{"compound": "MgCu2-type SrPt2", "method": "PBEsol", "density of states within about 0.4 eV of the Fermi level [states/eV per atom]": 0.567}
{"compound": "ZrN", "space_group": "P6_3/mmc", "system": "neutral vacant nitrogen site, calculated in a cell of 36 atoms", "method": "LDA", "density of states within about 0.4 eV of the Fermi level [states/eV per atom]": 0.288}
{"compound": "TiIrO4", "space_group": "Pmmm", "system": "nitrogen atom occupying an oxygen lattice site (next to 1 Ir and 2 Ti), 1 in every 16 substituted", "method": "PBE", "density of states within about 0.4 eV of the Fermi level [states/eV per atom]": 0.345}
{"compound": "Ni2AgSn", "space_group": "R-3m", "system": "Cu substituting for Ag, under +1.6% of biaxial strain in the (111) plane, 12.5% Cu", "method": "r2SCAN", "density of states within about 0.4 eV of the Fermi level [states/eV per atom]": 0.547}
{"compound": "RuCuAl4", "space_group": "R-3m", "system": "neutral vacant aluminum site (10-fold site), calculated in a cell of 24 atoms", "method": "r2SCAN", "density of states within about 0.4 eV of the Fermi level [states/eV per atom]": 0.421}
{"compound": "ZrTiSe4", "space_group": "P2/m", "system": "neutral Se vacancy (next to 2 Ti and 1 Zr), under +2.4% of biaxial strain in the (100) plane, 24-atom cell", "method": "PBE+D3(BJ)", "density of states within about 0.4 eV of the Fermi level [states/eV per atom]": 0.374}
{"compound": "Co2Al3", "space_group": "C2/m", "system": "Fe substituting for Co, 25% Fe", "method": "PBE", "density of states within about 0.4 eV of the Fermi level [states/eV per atom]": 0.605}
{"compound": "BaPb3", "space_group": "R-3m", "method": "LDA", "density of states within about 0.4 eV of the Fermi level [states/eV per atom]": 0.469}
{"compound": "InGaTe2", "space_group": "R-3m", "system": "neutral gallium self-interstitial, calculated in a cell of 28 atoms", "method": "PBEsol", "density of states within about 0.4 eV of the Fermi level [states/eV per atom]": 0.410}
{"compound": "Fe3Ge", "space_group": "Pm-3m", "system": "arsenic atom occupying a germanium lattice site, 25% As doping", "method": "LAK", "density of states within about 0.4 eV of the Fermi level [states/eV per atom]": 0.372, "spin polarisation near the Fermi level [%]": -6.63, "net spin moment of the cell [μB]": 32, "largest spin moment on one atom [μB]": 2.751}
{"compound": "HfTiH4", "space_group": "R-3m", "method": "WC", "density of states within about 0.4 eV of the Fermi level [states/eV per atom]": 0.389}
{"compound": "HgBa2CuO4", "space_group": "P4/mmm", "system": "bismuth atom occupying a mercury lattice site, 1 in every 4 substituted", "method": "LDA", "density of states within about 0.4 eV of the Fermi level [states/eV per atom]": 0.168}